Simulation summary

crystal & space group & case & theory & volume per atom [Å³ per atom] \\
\hline
orthorhombic Nb5TaAs2P4 & Imm2 & (001) in-plane biaxial strain of -2% & r²SCAN & 16 \\
TaMo2Pt & Ama2 & - & PET-MAD-S 1.6 (machine-learned potential) & 16 \\
cubic Pd-Cu-In compound PdCu4In & F-43m & - & BEEF-vdW & 14 \\
Cr2IrAu5 & I4/mmm & - & r2SCAN+rVV10 & 16 \\
trigonal GaSbSSe2 & P3m1 & - & r2SCAN+rVV10 & 23 \\
orthorhombic gallium aluminum antimonide (Ga2AlSb3) & C222_1 & - & PET-OMat-S (machine-learned potential) & 30 \\
MgAgAs-type PtTiGe & - & ε_[110] = -0.75%, uniaxial & PET-OMAD-S (machine-learned potential) & 17 \\
rhombohedral Ga4InP3Sb2 & R3m & - & OFR2 & 24 \\